* the reaction Al(CH3)* + H* → Al* + CH4* on Mo(110): optB88-vdW//rev-vdW-DF2 (remark: this method puts whole depositions too far uphill) ΔE of reaction with adsorbates at infinite separation 0.66 eV
* dissociation of adsorbed HI into adsorbed H and I on Si-terminated tetragonal MoSi2(112): RPBE//rev-vdW-DF2 (remark: not checked against measurements) ΔE of reaction with adsorbates at infinite separation -1.82 eV
* β-Si3N4(0001) surface with 6.0 NH2 and 6.0 NH groups per nm², etch step (*N)SiF3 + NH3(g) → *NH + SiF3(NH2)(g) (NH3 breaking the last Si-N back bond; once the site has reacted with 2 HF), lateral cell area of 1.50 nm²: ωB97M-V//r2SCAN+rVV10 with a CCSD(T) cluster correction (remark: not checked against measurements; the by-product is still bonded) ΔE_rxn (separated reactants → adsorbed products, before desorption) -0.07 eV, reaction energy of the product desorption step 0.30 eV
* the reaction RuH(PF2)* → RuH* + PF2* on Ru(0001): rev-vdW-DF2 (remark: this method puts whole depositions too far uphill) ΔE of reaction with adsorbates at infinite separation 0.12 eV
* bare W(110), reaction AlMe2(OiPr) → AlMe(OiPr)* + Me* (AlMe2(OiPr) = isopropoxodimethylaluminium), 1.13 nm² cell: optB88-vdW//r2SCAN+rVV10 (remark: not checked against measurements) energy of the adsorbed products relative to the separated reactants, with surface annealing -2.83 eV
* loss of one H atom from adsorbed Rh(C2H5)(PF3)2 to the Al/Rh-terminated RhAl(110) surface, leaving Rh(C2H4)(PF3)2* and H*: rev-vdW-DF2 (remark: this method puts whole depositions too far uphill) ΔE of reaction with adsorbates at infinite separation -0.34 eV
* the reaction CH3C(CH2)O* → CH3C(CH)O* + H* on Cu(111): optB88-vdW//rev-vdW-DF2 (remark: not checked against measurements) ΔE of reaction with adsorbates at infinite separation 0.45 eV
* phosphosilicate glass (PSG) with P:Si = 1:8 (Si32P4O74 model), reaction P=O + NH3 → P(NH2)-OH of one molecule with one P=O bond, one reaction site chosen for a low transition state: 1.45 Å double bond, attacked P 4-fold coordinated by O, doubly bonded O coordinated to 1 P: rev-vdW-DF2 on r2SCAN+rVV10 geometries (remark: the same calculation in r2SCAN+rVV10 missed its lab check on reaction energies; the glass is a bond-switching model) energy change on reaction, starting from the free gas and the gas-free glass (negative when favoured) 0.42 eV
* clean TiN (100) facet, reaction Mo(NtBu)2(NMe2)2 → Mo(NtBu)2(NMe2)* + NMe2* (Mo(NtBu)2(NMe2)2 = bis(tert-butylimido)bis(dimethylamido)molybdenum) at a full inhibitor layer of pyridine (bound by pyridine → C5H4N* + ½ H2; 4.5 per nm²), less one molecule per cell,, lateral cell area: 1.78 nm²: optB88-vdW//r2SCAN+rVV10 (remark: not checked against measurements; a product has no bond to the surface, and might desorb) ΔE_r for forming the adsorbed products from the non-interacting reactants 0.23 eV
* the reaction Al(CH3)2(Cp)* → Al(CH3)(Cp)* + CH3* on Al-terminated γ-TiAl(110): RPBE//rev-vdW-DF2 (remark: this method puts whole depositions too far uphill) ΔE of reaction with adsorbates at infinite separation -0.25 eV
* reaction CCH2CHC* + O* → CCHCHC* + OH* on the Rh(211) surface: r2SCAN+rVV10//rev-vdW-DF2 (remark: not checked against measurements; the slab's lower magnetic state isn't used) ΔE of reaction with adsorbates at infinite separation -0.54 eV
* CpH(ads) → Cp(ads) + H(ads) on Al-terminated RuAl(100): rev-vdW-DF2 (remark: not checked against measurements) ΔE of reaction with adsorbates at infinite separation 0.05 eV
* dissociation of adsorbed CpH into adsorbed Cp and H on Al/Ir-terminated IrAl(110): rev-vdW-DF2 (remark: not checked against measurements) ΔE of reaction with adsorbates at infinite separation 0.18 eV
* reaction Pt(MeCp)(CH3)3* + H* → Pt(MeCp)(CH3)2* + CH4* on Si-terminated PtSi(011) (axes b < a < c): r2SCAN+rVV10//rev-vdW-DF2 (remark: this method puts whole depositions too far uphill) ΔE of reaction with adsorbates at infinite separation -1.85 eV
* the reaction NiCl2* → NiCl* + Cl* on Ni/Si-terminated NiSi(111): optB88-vdW//rev-vdW-DF2 (remark: this method puts whole depositions too far uphill) ΔE of reaction with adsorbates at infinite separation -0.76 eV
* dissociation of adsorbed NHNH into 2 adsorbed NH on Ir(211): rev-vdW-DF2 (remark: not checked against measurements) ΔE of reaction with adsorbates at infinite separation -1.06 eV